{"formula": "zincblende CdTe", "sg": "F-43m, #216", "case": "interstitial silver (Ag_{i})", "xc": "HSE06 + a hydrogenic model with r2SCAN's band mass", "remark": "a lower state may be missing; spin-orbit coupling matters here, and is left out; less sure for a partly filled d or f shell; this method missed its lab check", "(+/0) CTL above the VBM [eV]": 1.56, "(+/0) CTL below the CBM [eV]": 0.01}
{"formula": "Si2N2O", "sg": "Cmc21, #36", "case": "phosphorus at the silicon position paired with phosphorus at the silicon position (P_{Si}–P_{Si}), in its lowest form at each charge", "xc": "DD-r2SCAN", "remark": "the pair may not be bound; not checked against measurements", "(2+/0) CTL above the VBM [eV]": 4.27, "∂(ε(+2/0) − E_VBM)/∂P [meV/GPa]": 44, "d(EC − ET)/dp, +2/0 level [meV/GPa]": 19}